At the rev-vdW-DF2 level, the band of the symmetric C-H stretch of CH3 bonded to N (6 modes per cell) at the reacting site before the step O-Mo(NMe2)3* → O-MoH(NMe2)2* + MeN=CH2 (earlier: Mo(NMe2)4 binds at O-H and loses NMe2 as HNMe2) on α-cristobalite SiO2(101) with 4.9 single silanols per nm² (1.6 nm² cell) (remark: such values missed their lab check in r2SCAN+rVV10) shows a mean harmonic wavenumber weighted by IR intensity of 2881 cm-1.